Computed values

| Formula | Space group | System | Method | Remark | Density of states within about 0.4 eV of the Fermi level [states/eV per atom] |
|---|---|---|---|---|---|
| tetragonal WSi2 | - | molybdenum on the tungsten site, -2.4% biaxial strain in the (001) plane, 1/9 doping | GGA-PBEsol | - | 0.148 |
| GeSiCSn | P-4m2 | - | revPBE | doubtful | 0.206 |
| TiNbVN3 | C2 | - | rSCAN | - | 0.543 |
| ordered W0.125Mo0.875N | P-6m2 | boron on the nitrogen site (site 4 of 4), 3.12% B doping | r²SCAN | - | 0.362 |
| WRe2O9 | P4/mmm | - | RPBE | - | 0.159 |
| 312 MAX phase Ti3C2Ge | - | zirconium on the titanium site (3-fold site), 16.7% Zr doping | GGA-PBE | - | 0.307 |
| Al4HfZrC5 | R3m | - | RPBE | - | 0.154 |
| Ta2NbC3 | P-3m1 | neutral Nb vacancy, 24-atom cell | GGA-PBEsol | - | 0.285 |
| Ti5C2N3 | C2/m | W substituting for Ti (next to 4 C and 2 N), 1 in 15 | GGA-PBE | - | 0.339 |
| SrPd2As2 | I4/mmm | neutral missing palladium atom, supercell of 25 atoms | GGA-PBEsol | - | 0.470 |
| NbWMo2S8 | P3m1 | neutral missing sulfur atom (site 4 of 8), supercell of 36 atoms | PBE+D3(BJ) | - | 0.212 |
| TaC | P6_3mc | neutral missing tantalum atom (site 2 of 2), supercell of 32 atoms | r²SCAN | - | 0.354 |